PET-OMat-S+D3(BJ) (machine-learned potential) gives ordered Ru2Si1.5Ge1.5 (C222, orthorhombic) a formation energy of -0.48 eV per atom.